We ran PBEsol on HSE06 geometries on V_Si–Al_Si in Si (charge -1, spin 1, about D3d symmetry, nucleus: Si with 4 Si at 2.35 to 2.36 Å, 3.96 Å from the atom with the most spin, mean of 12 alike) (remark: the ground state is unsure) and found that its integrated spin magnetization in the atom's Voronoi volume is 0.020 electrons.